First-principles data

With HSE06 hybrid DFT, we obtain for Tm on Pd's site in Li2PdO2 (space group Immm) (remark: further charges may be stable; 4f levels left out) a transition level ε(+/0) measured from the VBM of 2.25 eV and a transition level ε(+/0) measured down from the CBM of 0.95 eV. With DD-RSH-CAM, we obtain for O on the N site (O_N) in α-germanium nitride (site 6c at 0.0 0.68 0.04) a transition level ε(+/-) measured from the VBM of 3.97 eV and a transition level ε(+/-) measured down from the CBM of 0.55 eV.